Simulation summary

The etch step NF3(g) → 2 F (each on 2 Rh) + F (on 3 Rh) + N (on 3 Rh) (NF3 breaking its N-F bond) on clean (111) surface of rhodium (A = 0.99 nm² per surface cell) was studied in transition-state theory on rev-vdW-DF2//r²SCAN+rVV10 (remark: not checked against measurements; its electronic state is in doubt; r2SCAN+rVV10's magnetism here may be an artefact), where its log10 of the rate of crossing the barrier in s⁻¹ (from the gas at 1 Torr, per free site, 600 °C) equals 4.2.

trigonal intermetallic Li13Sn5 (P-3m1, no. 164) (r²SCAN geometry) was studied in PBEsol + Boltzmann transport with a constant mean free path (remark: the same calculation in r2SCAN missed its lab check; so anisotropic that a polycrystal's value can lie far from the mean), where its ordinary weak-field Hall coefficient at 295 K (negative if electron-like) (field along a) equals 4.82 ×10⁻¹⁰ m³/C, its ordinary weak-field Hall coefficient at 295 K (negative if electron-like) (field along c) equals 2.52 ×10⁻¹⁰ m³/C and its ordinary weak-field Hall coefficient at 295 K (negative if electron-like) (averaged over directions) equals 4.05 ×10⁻¹⁰ m³/C.

Within ωB97M-V//ωB97X-D3(BJ), the gas-phase dissociative ionization e⁻ + SiCl(OMe) → SiCl + OCH3⁺ (rearranged) + 2 e⁻ (remark: not checked against measurements) is found to have a thermochemical threshold energy at 0 K of 12.00 eV.

Within DFT-r2SCAN, a Ga atom (bonded to 4 O; 3.42 Å from the defect) at an O vacancy (charge 0; the missing O was bonded to 2 Ga and 1 Zn; nearest metals Ga at 1.3 Å, Ga at 1.7 Å, Zn at 2.3 Å, Ga at 3.1 Å and Zn at 3.1 Å) in In-Ga-Zn oxide (amorphous, 1:3:6 metal atomic ratio) (remark: not checked against measurements; a learned potential made the glass; with the core hole its sign may differ) is found to have an initial-state Ga 1s binding-energy shift (relative to its element's mean in the defect-free film) of 0.03 eV and an initial-state Ga 1s binding-energy shift (relative to the same atom without the defect) of 0.00 eV.

InMe3 adsorbed on bare Si0.5Ge0.5(100), with buckled dimers (p(2×2)) (coverage 0.82 per nm², reacted: split into InCH3 (on Ge and Si), CH3 (on Ge) and CH3 (on Si), 2 In-C bonds opened) was studied in rev-vdW-DF2//r²SCAN+rVV10 (remark: the same calculation in r2SCAN+rVV10 missed its lab check; one random arrangement of the alloy), where its reactive adsorption energy from the gas (negative if exothermic) equals -3.63 eV.

The reaction O-H* + Ru(C6H6)(chd) → O-Ru(C6H6)(chd·H)* (Ru(C6H6)(chd) = (benzene)(1,3-cyclohexadiene)ruthenium) at a full inhibitor layer of bis(dimethylamino)dimethylsilane (bound by SiMe2(NMe2)2 + H* → SiC4H12N* + C2H7N; 0.7 per nm²) on methylated a-SiO2 representing SiOCH, with surface densities of 2.8 nm⁻² for Si-CH3 and 1.4 nm⁻² for OH (A = 1.45 nm², P = 10 Pa) was studied in transition-state theory on rev-vdW-DF2//r²SCAN+rVV10 (remark: not checked against measurements; a spectator ligand has slipped on or left its metal; one patch of a glass that a learned potential made; the slab may have a lower form; with estimated vibrations), where its Arrhenius activation energy of the reaction from the adsorbed state (250 °C) equals 2.16 eV, its log10 of the rate constant of the reaction from the adsorbed state in s⁻¹ (250 °C) equals -9.3, its log10 of the reverse rate constant in s⁻¹ (250 °C) equals -1.7 and its log10 of the reaction probability per collision (250 °C) equals -22.4.

Within r²SCAN+rVV10//rev-vdW-DF2, the reaction 5 Al(N(CH3)2)3(g) + TiCpCl3(g) → TiAl2(s) + 3 AlCl(g) + 15 CH3NCH2(g) + 5/2 C2H2(g) + 15/2 H2(g) (remark: this method missed its lab check, putting depositions too far uphill) is found to have an electronic reaction energy of 35.32 eV, a reaction free energy with each gas at 1 bar (200 °C) of 16.24 eV, a reaction free energy with each gas at 1 bar (300 °C) of 12.89 eV and a reaction free energy with each gas at 1 bar (400 °C) of 9.53 eV.

an intermediate of the gas-phase ligand exchange Ir(MeCp)(chd) + AlH3 → IrH(chd) + AlH2(MeCp) (singlet, with both the old and the new bonds; chd: 1,3-cyclohexadiene) was studied in ωB97X-D3(BJ), where its Ir-C distance (bond that the reaction breaks) equals 2.29 Å, its Ir-C Mayer bond order (bond that the reaction breaks) equals 0.89, its Al-H distance (bond that the reaction breaks) equals 1.86 Å, its Al-H Mayer bond order (bond that the reaction breaks) equals 0.42, its Ir-H distance (bond that the reaction forms) equals 1.71 Å and its Ir-H Mayer bond order (bond that the reaction forms) equals 0.50.

Within rev-vdW-DF2//r²SCAN+rVV10, MoO2Cl2 adsorbed on a full inhibitor layer of butanoic acid (bound by nPrCOOH + OH* → C4H7O2* + H2O; 4.5 per nm²) on amorphous Al2O3 with 7.2 OH per 100 Å² of surface (slab cell with a surface area of 1.11 nm²) (remark: not checked against measurements; one patch of a glass that a learned potential made; the slab has a lower form) is found to have a molecular adsorption energy (negative if bound) of -0.41 eV.

Within ωB97M-V//ωB97X-D3(BJ), the electron-induced heterolytic cleavage ZrHCl → ZrH⁺ + Cl⁻ in the gas phase (remark: not checked against measurements) is found to have a thermochemical threshold energy at 0 K of 8.10 eV.

the gas-phase ion-pair formation e⁻ + AlCl2(StBu) → AlCl(StBu)⁺ (rearranged) + Cl⁻ + e⁻ was studied in PBE0-D3(BJ)//ωB97X-D3(BJ) (remark: not checked against measurements), where its thermochemical threshold energy at 0 K equals 7.99 eV.

gaseous TiCl3(OMe) (name: trichloro(methoxo)titanium) was studied in ωB97X-D3(BJ), where its Hirshfeld charge on the Ti atom equals 0.49 e, its Hirshfeld charge on each Cl atom equals -0.15 e and its Hirshfeld charge on the methoxo ligand equals -0.03 e.

P in an interstitial position in tetragonal PbTiO3 (P4mm, no. 99) (Δμ_i = 0 for all elements, relative to the elemental phases) was studied in DFT-HSE06 (remark: a lower state may be missing; an unsure finite-size correction; not checked against measurements), where its formation energy with Fermi level at valence band top (charge +5) equals -6.24 eV.

Within PBEsol on r²SCAN geometries, Pd replacing Al in cubic intermetallic RuAl (Pm-3m, no. 221) (Δμ_i ≤ 0 and vacancy E_f ≥ 0 as the only bounds on the rich limits, no limits from other compounds) (remark: not checked against measurements) is found to have a solution energy (Ru-rich, Pd from bulk Pd) of 0.91 eV and a solution energy (Al-rich, Pd from bulk Pd) of 2.16 eV.

monoclinic (P21/c) ZrO2 (clamped to the polar phase's (101) plane at -2% biaxial strain, in its own lowest orientation) was studied in r²SCAN+rVV10 (remark: not checked against measurements; the monoclinic phase is strongly distorted), where its calculated band gap equals 4.77 eV.

Within r²SCAN+rVV10, a single Cu adatom on Ta(110) with Zn in a quarter of its top layer (remark: not checked against measurements; the added element's arrangement is assumed) is found to have a hopping diffusion barrier in the easiest direction of 0.511 eV and a barrier for exchange with a surface atom of 0.870 eV.